r2SCAN+rVV10 shifted to the HSE06 gap gives AgAlGeTe4 in I-4 a no(589 nm) of 4.24 and a nc(589 nm) of 4.28.